First-principles data

Crystal	Symmetry	System	Theory	Remark	Result
reaction Ti(cyclo[CCHCHCHCH])Cl3* → TiCl3* + cyclo[CCHCHCHCH]* on Si/Ti-terminated C54-TiSi2(131) (axes a < b < c)	-	-	harmonic transition-state theory on optB88-vdW//rev-vdW-DF2	the same calculation in rev-vdW-DF2 missed its lab check on barriers; an adsorbate's ring lies on the surface, and has nearly left its metal; close to its periodic image, so may depend on the cell's size; the saddle has no imaginary mode on a rigid slab; the barrier may be too low, as DFT didn't follow the whole path; the saddle is mainly another motion than the bond's breaking	log10 of the forward rate constant in s⁻¹ (200 °C) 0.8; log10 of the forward rate constant in s⁻¹ (300 °C) 2.9; log10 of the forward rate constant in s⁻¹ (400 °C) 4.4
As substituting for Si at the coincidence interface of Si-terminated NiSi2(111) with Ti-terminated TiN(111)	-	one solute atom per 0.88 nm², matched at 7:12 surface cells, rotated by 10.9°, TiN strained by -2.8% and -2.8%	DFT-r2SCAN	not checked against measurements; an idealized interface, with no sites tried inside the TiN; the conductor would break within itself first	free-surface segregation energy from a substitutional site in bulk NiSi2 (negative if bound) (solute on the TiN fracture surface) -2.35 eV
cubic yttrium oxide	Ia$\bar{3}$	$\mathrm{Fe_{Y}}$, charge -2, spin 3/2, on the Y site with 6 O at a mean 2.28 Å, about C1 symmetry, nucleus: Y with 6 O at 2.23 to 2.35 Å, 3.27 Å from the atom with the most spin	DFT-HSE06	hardly checked against measurements for such a metal; the isotropic part lacks core polarization	principal ⁸⁹Y hyperfine value (smallest in size) 5.37 MHz; principal ⁸⁹Y hyperfine value (middle in size) 5.46 MHz; principal ⁸⁹Y hyperfine value (largest in size) 6.25 MHz
otherwise clean AlAs(110)	-	reaction AsH2C(CH3)3(g) + CH3* → AsHC(CH3)3* + CH4(g) (exchange with a surface group; the molecule's H atom bonds to the surface group's C atom, and the rest of the molecule stays on the surface) at a surface Al atom, a neighbouring As bears H, 1.36 nm² cell	ωB97M-V//r2SCAN+rVV10	not checked against measurements	activation barrier (from the adsorbed state) 1.37 eV; transition-state energy (relative to the separated reactants) 0.04 eV; reverse barrier (from the adsorbed products) 1.07 eV
Ta	Im-3m	randomly placed Ar atoms on Ta sites, 3.0 per 100 lattice sites	LDA on PBEsol geometries	many defects may have changed form on relaxing	density of states at the Fermi level 1.2 states/(eV atom)
ruthenium dioxide	P4$_2$/mnm	V_Ru–Ar complex, nearest neighbors of Ar: 6 O	PBEsol on rescaled r2SCAN geometries	not checked against measurements; run without spin, though r2SCAN would give the crystal moments; the small cell strains the interstitial, raising its energy	binding energy of interstitial Ar to the vacancy (positive if they attract, without zero-point energy) 4.82 eV; binding energy of interstitial Ar to the vacancy (positive if they attract, with zero-point energy from r2SCAN) 4.82 eV
lone Au adatom on stepped Ag(111) at the B step (triangular microfacet)	-	-	transition-state theory on RPBE with r2SCAN+rVV10's prefactor	the same calculation in r2SCAN+rVV10 missed its lab check on barriers; only a scale, as the barrier is under 3 kT	rate per path of hopping on the terrace (100 °C) 1e+11 s⁻¹; rate per path of hopping on the terrace (250 °C) 2.1e+11 s⁻¹; rate per path of hopping on the terrace (400 °C) 3e+11 s⁻¹
adsorbed tantalum cluster of 6 atoms on clean RuAl(110)	-	most stable flat-lying geometry	DFT-PBEsol	-	shortest Ta-Ta distance within the cluster 2.59 Å; shortest distance to a surface Ru atom 2.30 Å; net Bader charge on the cluster 1.22 e; net Hirshfeld spin moment on the cluster 0.0 μB; adhesion energy against the free cluster frozen in this shape (positive if bound) 26.38 eV